| formula | space group | system | method | remark | result |
|---|---|---|---|---|---|
| 3C-GaP | - | O substitutional on P neighboring a Si substitutional on Ga, charge -1, spin 1/2, about C1 symmetry, nucleus: Ga with 3 P at 2.42 to 2.57 Å and 1 Ga at 2.81 Å, with the most spin | DD-PBE0 on HSE06 geometries | this charge is never the stable one | ∫(ρ↑ − ρ↓) dV over the atom's Voronoi cell 0.166 electrons |
| fluorinated β-Ga2O3(010) slab with a terminal F density of 2.9 nm⁻² and a bridging F density of 8.7 nm⁻² | - | etch step HCl(g) → Cl (on 1 Ga) + H (on 1 O) (HCl splitting its H-Cl bond, starting over Ga and O), periodic slab with a lateral area of 1.37 nm² | r2SCAN+rVV10 | the surface is metastable, as it has a lower form; charges from the smooth valence density | AIM atomic charge of the reacting O at the TS geometry -1.25 e; AIM atomic charge of the reacting Ga at the TS geometry 2.06 e; AIM atomic charge of the reacting Cl at the TS geometry -0.45 e; AIM atomic charge of the reacting H at the TS geometry 0.47 e |
| hydroxylated monoclinic ZrO2 (001) with a bridging OH density of 7.5 nm⁻² | - | reaction O-AlMeCl* + H2O → O-AlCl(OH)* + CH4 (co-reactant's ligand exchange; following O-H* + AlMe2Cl → O-AlMeCl* + CH4; the grafted Al is bonded to two O and one OH of the surface), periodic cell with a 1.07 nm² cross section | HSE06-D3(BJ)//r2SCAN+rVV10 | - | lowest unoccupied eigenvalue of the final-state slab (E_vac = 0, any gas-phase product removed) -2.80 eV |
| 4H-SiC | P63mc | Mg on Si's site next to interstitial F, on the quasi-cubic site of Si, net spin 2 μB at charge +1 and 1 μB at charge 0 | HSE06 | the spin is unsure | ΔQ (+1/0) 2.08 amu^½ Å; ΔR_max between charge states +1 and 0 0.42 Å |
| N vacancy with added Cl near the interface of SiO2 on the polar faces of GaN | - | at a depth of 1.3 Å in GaN, measured from interface 1 between its Ga face (0001) and SiO2 | HSE06 | one site in one model; shallow levels aren't counted | q(EF = E_VBM), GaN 2 e; charge state with the lowest formation energy for EF at the CBM of GaN 0.00 e |
| bare monoclinic WO3(001) | - | etch step ClF3(g) → ClF (on 1 O) + 2 F (each on 1 W) (ClF3 breaking its Cl-F bond), 1.08 nm² cell | rev-vdW-DF2//r2SCAN+rVV10 | not checked against measurements; the saddle covers only part of the step; the saddle may be that of another motion | energy barrier from the adsorbed state 0.58 eV; relative energy of the transition state, with the separated reactants as zero -0.34 eV; reverse reaction barrier 1.16 eV |
| clean β-Si3N4(0001) surface | - | band of the N-C stretch of CH2 bonded to C and N (mixed with the N-C stretch of CH3 bonded to N; the highest in wavenumber of 4 such; one mode per cell) at the reacting site after the step Hf(NEtMe)4 → Hf(NEtMe)3* + NEtMe*, lateral cell size 1.5 nm² | PBEsol | not checked against measurements; the product may have lower forms; rough, from few k-points | IR intensity per cell summed over both in-plane directions 94 km/mol |
| chlorinated alpha-Al2O3 (0001) with 5.1 terminal Cl per nm² plus 5.1 bridging OH per nm² | - | C atom (in C9H21O3Ti; bonded to 3 H and C; one of 6 alike) of the adsorbed product of the step O-H* + Ti(OiPr)4 → O-Ti(OiPr)3* + iPrOH, coverage 0.73 × 10¹⁴ cm⁻² | r2SCAN on r2SCAN+rVV10 geometries | the product may have lower forms | ground-state q_Bader(C) 0.01 e; Bader charge on C in the core-hole state, including the charge of the hole -1.12 e; core-hole-induced increase in the adsorbate's Bader electron count (overestimates CT) 0.15; range (max − min) of C 1s shifts over like atoms in the initial-state approximation 0.47 eV |